Relaxed structures from a DFT study of the etch step *InCl + Cl2(g) → *InCl-Cl + Cl (on 1 As), where Cl is shared with In (Cl2 splitting its Cl-Cl bond; once the site has reacted with 1 Cl2) on bare InAs(110)

They can include metastable forms and reference structures, such as a clean host or a free molecule. Learned potentials proposed many of the starting structures, and made any amorphous part.

A slab (As30Cl2In30), relaxed in r2SCAN+rVV10 with the first 24 atoms held:
62
Lattice="12.9027 0 0 0 12.1648 0 0 0 27.5" pbc="T T F"
As 2.15 1.718 6.001
As 6.451 1.719 6
As 10.752 1.718 6.001
As 2.151 7.801 6
As 6.451 7.801 6
As 10.752 7.801 6
In 0 0.429 6.723
In 4.301 0.43 6.723
In 8.601 0.43 6.723
In 0 6.512 6.723
In 4.301 6.512 6.723
In 8.602 6.512 6.723
In 2.15 3.001 8.326
In 6.451 3 8.326
In 10.753 3.001 8.326
In 2.151 9.083 8.326
In 6.451 9.083 8.326
In 10.752 9.083 8.326
As 0 4.536 8.421
As 4.301 4.535 8.42
As 8.602 4.535 8.42
As 0 10.617 8.421
As 4.301 10.618 8.421
As 8.602 10.618 8.421
As 6.448 1.493 10.499
As 2.142 1.545 10.561
As 10.763 1.538 10.565
In 0.006 6.064 10.575
In 4.295 6.093 10.567
In 8.602 6.094 10.563
As 2.141 7.638 10.566
As 6.449 7.649 10.585
As 10.764 7.628 10.558
In 0.006 12.14 10.583
In 4.27 12.149 10.572
In 8.625 12.149 10.563
In 6.428 3.077 12.594
As 0.027 4.512 12.708
As 8.611 4.528 12.699
As 4.274 4.559 12.725
As 0.015 10.618 12.745
As 8.603 10.579 12.691
As 4.298 10.664 12.724
In 2.173 2.947 12.821
In 10.768 3.006 12.784
In 2.183 9.077 12.814
In 10.776 9.058 12.804
In 6.404 9.079 12.853
In 8.822 0.348 14.396
In 0.013 0.437 14.446
In 0.006 6.499 14.396
In 8.578 6.492 14.411
In 4.304 6.52 14.461
As 6.393 1.384 14.651
In 3.996 0.03 14.85
As 2.137 7.8 15.144
As 10.746 7.768 15.118
As 2.104 1.783 15.186
As 10.792 1.784 15.17
As 6.462 7.805 15.171
Cl 6.555 2.914 16.246
Cl 4.316 10.728 16.695

A slab (As30Cl4In30), relaxed in r2SCAN+rVV10 with the first 24 atoms held:
64
Lattice="12.9027 0 0 0 12.1648 0 0 0 27.5" pbc="T T F"
As 2.15 1.718 6.001
As 6.451 1.719 6
As 10.752 1.718 6.001
As 2.151 7.801 6
As 6.451 7.801 6
As 10.752 7.801 6
In 0 0.429 6.723
In 4.301 0.43 6.723
In 8.601 0.43 6.723
In 0 6.512 6.723
In 4.301 6.512 6.723
In 8.602 6.512 6.723
In 2.15 3.001 8.326
In 6.451 3 8.326
In 10.753 3.001 8.326
In 2.151 9.083 8.326
In 6.451 9.083 8.326
In 10.752 9.083 8.326
As 0 4.536 8.421
As 4.301 4.535 8.42
As 8.602 4.535 8.42
As 0 10.617 8.421
As 4.301 10.618 8.421
As 8.602 10.618 8.421
As 2.143 1.518 10.544
As 6.459 1.495 10.544
As 10.77 1.514 10.539
In 4.286 6.125 10.533
As 10.764 7.626 10.545
In 0.002 6.065 10.565
In 8.595 6.113 10.555
As 2.126 7.648 10.56
As 6.443 7.672 10.602
In 0.009 12.111 10.594
In 4.274 12.138 10.588
In 8.634 12.141 10.586
In 6.516 3.222 12.524
As 4.259 4.549 12.638
As 0.014 4.477 12.658
As 8.695 4.595 12.723
As 4.283 10.646 12.742
As 8.577 10.595 12.711
In 2.151 2.934 12.779
In 10.763 2.942 12.76
In 2.17 9.041 12.835
In 10.74 9.029 12.799
As 12.895 10.594 12.76
In 6.411 9.066 12.916
In 12.858 0.454 14.413
In 0.039 6.437 14.362
In 4.338 6.436 14.448
In 8.622 6.552 14.475
As 5.749 1.869 14.803
In 9.277 11.936 14.817
In 3.733 12.1 14.857
As 10.781 1.812 15.136
As 2.168 7.724 15.138
As 10.832 7.756 15.125
As 1.997 1.813 15.166
As 6.447 7.77 15.217
Cl 5.161 3.542 16.108
Cl 7.26 1.025 16.193
Cl 9.296 10.483 16.694
Cl 4.279 10.752 16.72

A slab (As30Cl4In30), relaxed in r2SCAN+rVV10 with the first 24 atoms held:
64
Lattice="12.9027 0 0 0 12.1648 0 0 0 27.5" pbc="T T F"
As 2.15 1.718 6.001
As 6.451 1.719 6
As 10.752 1.718 6.001
As 2.151 7.801 6
As 6.451 7.801 6
As 10.752 7.801 6
In 0 0.429 6.723
In 4.301 0.43 6.723
In 8.601 0.43 6.723
In 0 6.512 6.723
In 4.301 6.512 6.723
In 8.602 6.512 6.723
In 2.15 3.001 8.326
In 6.451 3 8.326
In 10.753 3.001 8.326
In 2.151 9.083 8.326
In 6.451 9.083 8.326
In 10.752 9.083 8.326
As 0 4.536 8.421
As 4.301 4.535 8.42
As 8.602 4.535 8.42
As 0 10.617 8.421
As 4.301 10.618 8.421
As 8.602 10.618 8.421
As 6.447 1.467 10.479
In 0.004 0.001 10.587
As 2.152 1.54 10.562
As 10.752 1.536 10.569
In 0.004 6.078 10.568
In 4.301 6.113 10.552
In 8.594 6.111 10.551
As 2.139 7.649 10.568
As 10.763 7.638 10.559
As 6.449 7.671 10.583
In 4.27 12.128 10.581
In 8.624 12.132 10.571
In 6.428 3.039 12.57
As 0.024 4.522 12.691
As 8.582 4.526 12.655
As 4.303 4.553 12.675
As 8.611 10.579 12.713
As 4.291 10.665 12.743
In 2.187 2.989 12.788
In 10.749 3.045 12.761
In 10.773 9.033 12.832
In 2.188 9.055 12.843
As 0.014 10.627 12.818
In 6.404 9.083 12.872
In 8.824 0.359 14.41
In 0.014 6.484 14.414
In 4.329 6.476 14.439
In 8.562 6.454 14.399
In 0.009 0.606 14.544
As 6.385 1.38 14.654
In 3.969 0.041 14.865
As 10.722 7.71 15.126
As 2.165 1.886 15.164
As 10.731 1.887 15.156
As 2.175 7.743 15.153
As 6.461 7.777 15.172
Cl 12.896 10.407 15.638
Cl 6.551 2.958 16.202
Cl 4.244 10.718 16.691
Cl 12.874 10.036 17.792

A slab (As30Cl4In30), relaxed in r2SCAN+rVV10 with the first 24 atoms held:
64
Lattice="12.9027 0 0 0 12.1648 0 0 0 27.5" pbc="T T F"
As 2.15 1.718 6.001
As 6.451 1.719 6
As 10.752 1.718 6.001
As 2.151 7.801 6
As 6.451 7.801 6
As 10.752 7.801 6
In 0 0.429 6.723
In 4.301 0.43 6.723
In 8.601 0.43 6.723
In 0 6.512 6.723
In 4.301 6.512 6.723
In 8.602 6.512 6.723
In 2.15 3.001 8.326
In 6.451 3 8.326
In 10.753 3.001 8.326
In 2.151 9.083 8.326
In 6.451 9.083 8.326
In 10.752 9.083 8.326
As 0 4.536 8.421
As 4.301 4.535 8.42
As 8.602 4.535 8.42
As 0 10.617 8.421
As 4.301 10.618 8.421
As 8.602 10.618 8.421
As 6.446 1.489 10.494
As 2.142 1.543 10.56
As 10.763 1.539 10.567
In 0.006 6.073 10.57
In 4.291 6.09 10.569
In 8.602 6.092 10.564
As 2.144 7.644 10.571
As 6.447 7.646 10.582
As 10.762 7.629 10.559
In 0.005 12.139 10.583
In 4.269 12.144 10.575
In 8.625 12.15 10.562
In 6.429 3.07 12.585
As 0.022 4.519 12.703
As 4.272 4.55 12.721
As 8.607 4.53 12.698
As 0.012 10.618 12.747
As 8.603 10.579 12.692
As 4.304 10.676 12.74
In 2.162 2.95 12.816
In 10.765 3.01 12.786
In 2.187 9.083 12.824
In 10.774 9.054 12.809
In 6.404 9.078 12.85
In 8.832 0.344 14.399
In 0.015 0.441 14.442
In 0.011 6.496 14.402
In 8.579 6.486 14.421
In 4.309 6.506 14.461
As 6.414 1.405 14.666
In 4.005 0.077 14.85
As 2.145 7.794 15.146
As 10.749 7.764 15.123
As 2.093 1.801 15.191
As 10.796 1.787 15.171
As 6.46 7.798 15.169
Cl 6.638 2.997 16.186
Cl 4.314 10.689 16.677
Cl 4.279 0.976 18.138
Cl 4.177 2.821 18.983

A slab (As30Cl4In30), relaxed in r2SCAN+rVV10 with the first 24 atoms held:
64
Lattice="12.9027 0 0 0 12.1648 0 0 0 27.5" pbc="T T F"
As 2.15 1.718 6.001
As 6.451 1.719 6
As 10.752 1.718 6.001
As 2.151 7.801 6
As 6.451 7.801 6
As 10.752 7.801 6
In 0 0.429 6.723
In 4.301 0.43 6.723
In 8.601 0.43 6.723
In 0 6.512 6.723
In 4.301 6.512 6.723
In 8.602 6.512 6.723
In 2.15 3.001 8.326
In 6.451 3 8.326
In 10.753 3.001 8.326
In 2.151 9.083 8.326
In 6.451 9.083 8.326
In 10.752 9.083 8.326
As 0 4.536 8.421
As 4.301 4.535 8.42
As 8.602 4.535 8.42
As 0 10.617 8.421
As 4.301 10.618 8.421
As 8.602 10.618 8.421
As 2.152 1.533 10.545
As 6.452 1.534 10.547
As 10.751 7.571 10.517
In 8.619 0 10.555
In 12.887 0.001 10.554
As 10.753 1.565 10.581
In 0.011 6.053 10.588
In 4.3 6.09 10.575
In 8.59 6.052 10.587
As 2.147 7.63 10.559
As 6.454 7.629 10.559
In 4.302 12.155 10.582
In 2.222 3.154 12.637
In 6.381 3.155 12.639
As 0.003 10.501 12.601
As 8.601 10.501 12.601
As 4.302 10.652 12.737
In 10.753 3.014 12.821
As 8.604 4.556 12.776
As 12.901 4.556 12.775
As 4.301 4.717 12.806
In 2.218 9.011 12.842
In 6.388 9.011 12.841
In 10.753 8.969 12.755
In 8.844 0.214 14.325
In 12.652 0.211 14.325
In 0.051 6.548 14.493
In 8.552 6.549 14.493
As 2.087 1.397 14.665
As 6.507 1.396 14.667
In 4.302 6.398 14.934
In 4.297 12.063 14.962
As 10.753 7.805 15.125
As 10.749 1.704 15.198
As 2.137 7.896 15.194
As 6.466 7.897 15.194
Cl 1.602 2.619 16.412
Cl 6.995 2.609 16.421
Cl 4.306 4.829 16.727
Cl 4.299 10.835 16.958
